DFT results

HfNbS4 (C2/m) | r2SCAN+rVV10 | area-normalized exfoliation energy 21.5 meV Å⁻² | exfoliation energy E_exf 76 meV atom⁻¹ | monolayer DOS at EF 0.39 per eV per atom | work function W of the 2D sheet 5.49 eV | vertical distance between the top and bottom atoms of a layer 2.99 Å